## Cs2Pb2TeS2 [C2/m]
r2SCAN+rVV10 results
EFG tensor eigenvalue Vzz for Te: 30.6 ×10²¹ V/m²
asymmetry parameter η of the Te EFG tensor: 0.07
EFG tensor eigenvalue Vzz for S: 4.00 ×10²¹ V/m²
asymmetry parameter η of the S EFG tensor: 0.49
S quadrupolar coupling constant CQ (absolute value): 6.71 MHz
max. NQR freq. (S): 3.48 MHz

## TiRh3Ga2 [Cmmm]
r2SCAN meta-GGA results
absorptive part of the interband relative permittivity at 0.5 eV: 30
absorptive part of the interband relative permittivity at 0.75 eV: 21
absorptive part of the interband relative permittivity at 1 eV: 22
absorptive part of the interband relative permittivity at 1.25 eV: 16
absorptive part of the interband relative permittivity at 1.5 eV: 17
absorptive part of the interband relative permittivity at 2 eV: 18

## CeMnGe [P4/nmm]
r2SCAN meta-GGA results
plasma frequency: 1.39 eV
RMS Fermi velocity: 2.26 ×10⁵ m/s
electrical resistivity times electron MFP: 60.6 ×10⁻¹⁶ Ω m²
ωp,min: 0.96 eV
plasma frequency along the direction where it is highest: 1.57 eV
best-axis ρλ: 48.9 ×10⁻¹⁶ Ω m²

## Mn2Ni3Si [P63/mmc]
r2SCAN meta-GGA results
E_f: -0.44 eV atom⁻¹

## Cm5Tc2O12 [C2/m]
r2SCAN meta-GGA results
magnitude of the Cm spin magnetic moment with spin-orbit coupling: 6.16 Bohr magnetons
magnitude of the Tc spin magnetic moment with spin-orbit coupling: 0.96 Bohr magnetons

## Te2SO7 [Pmn21]
r2SCAN+rVV10 results
Pugh's ratio B/G: 1.82
longitudinal sound velocity: 4.01 km s⁻¹
transverse acoustic velocity: 2.26 km s⁻¹
average sound velocity: 2.51 km s⁻¹
θ_Debye: 312 K
minimum lattice contribution to the thermal conductivity: 0.83 W/(m·K)

## Ti5Zn2Sn [I4/mmm]
r2SCAN meta-GGA results
mean ε2 over 800–2500 nm (interband only, no Drude term): 37

## Co2MnGe [P4/mmm]
r2SCAN meta-GGA results
optical dielectric constant (real part, 633 nm): 9.5
imaginary part of the relative permittivity at 633 nm: 19

## LaNiB3O7 [Cmme]
r2SCAN+U results
slope of ln(magnetic moment) vs. ln(volume): 0.00
bulk modulus of elasticity: 206 GPa

## TlAcSe2 [R-3m]
r2SCAN+rVV10 results
E_f: -1.64 eV atom⁻¹

## MgZr2Rh3 [Cmmm]
r2SCAN meta-GGA results
remark: metallic, and in good metals electrons carry most of the heat
Pugh's ratio B/G: 3.40
longitudinal sound velocity: 5.13 km s⁻¹
transverse acoustic velocity: 2.36 km s⁻¹
average sound velocity: 2.66 km s⁻¹
θ_Debye: 309 K
minimum lattice contribution to the thermal conductivity: 0.84 W/(m·K)

## CaAg3Ga2 [Cmmm]
r2SCAN meta-GGA results
hyperbolic bandwidth: 0.00 eV
mean ε2 over 800–2500 nm (interband only, no Drude term): 32

## GaSnBr3 [R3c]
r2SCAN+rVV10 shifted to the HSE06 gap results
ordinary refractive index at 589 nm: 2.41
index of refraction for c-polarized light (589 nm): 2.34

## PdAg2Au3 [P21/m]
r2SCAN meta-GGA results
E_f: -0.11 eV atom⁻¹

## Mg3Pd5 [Pbam]
r2SCAN meta-GGA results
nearest-neighbour bond length d(Mg–Pd): 2.62 angstrom

## BaAgI3 [C2/m]
r2SCAN+rVV10 shifted to the HSE06 gap results
E_onset (direct absorption, α = 1/μm): 3.93 eV
theoretical absorption onset relative to the band gap: 0.14 eV
E_onset (direct absorption, α = 10/μm): 4.55 eV
α at 589 nm (direct transitions only): 0.00 per μm
photovoltaic efficiency limit of a 0.5 μm film from direct optical transitions: 0.1 %

## Rb3U2NpS6 [C2/m]
r2SCAN+rVV10 results
magnitude of the U spin magnetic moment with spin-orbit coupling: 2.40 Bohr magnetons
magnitude of the Np spin magnetic moment with spin-orbit coupling: 3.55 Bohr magnetons
net spin magnetisation including spin-orbit coupling: 9.65 μB per formula unit

## Mg4RuIrSi2 [P-6m2]
r2SCAN meta-GGA results
stiffness coefficient c11: 236 GPa
stiffness coefficient c12: 109 GPa
stiffness coefficient c13: 58.9 GPa
stiffness coefficient c33: 114 GPa
stiffness coefficient c44: 70.9 GPa

## LiAc4RhO8 [Cmmm]
r2SCAN shifted to the HSE06 gap results
theoretical absorption onset relative to the band gap: 0.03 eV
E_onset (direct absorption, α = 10/μm): 2.70 eV
α at 589 nm (direct transitions only): 0.025 per μm
photovoltaic efficiency limit of a 0.5 μm film from direct optical transitions: 11.2 %

## Rb2LaPaTe4 [P2/m]
r2SCAN+rVV10 results
plasma frequency: 0.64 eV
RMS Fermi velocity: 1.50 ×10⁵ m/s
electrical resistivity times electron MFP: 197 ×10⁻¹⁶ Ω m²
ωp,min: 0.31 eV
plasma frequency along the direction where it is highest: 0.83 eV
best-axis ρλ: 119 ×10⁻¹⁶ Ω m²

## LiSr3Bi2H [Pnma]
r2SCAN+rVV10 results
mean atomic volume: 28.8 Å^3/atom

## Sr2Au2Al [Fdd2]
r2SCAN meta-GGA results
Al quadrupolar coupling constant CQ (absolute value): 5.12 MHz
max. NQR freq. (Al): 1.36 MHz

## Cs2Bi2SnS6 [C2/m]
r2SCAN+rVV10 results
E_f: -0.83 eV atom⁻¹

## NdGeSi [Imma]
r2SCAN meta-GGA results
stiffness coefficient c11: 116 GPa
stiffness coefficient c12: 53.5 GPa
stiffness coefficient c13: 64.3 GPa
stiffness coefficient c22: 114 GPa
stiffness coefficient c23: 62.2 GPa
stiffness coefficient c33: 105 GPa